Compound & Symmetry & Method & Volume [Å³ per atom] \\
\hline
Cu3Ga7Se12 & Cm & r2SCAN & 23.5 \\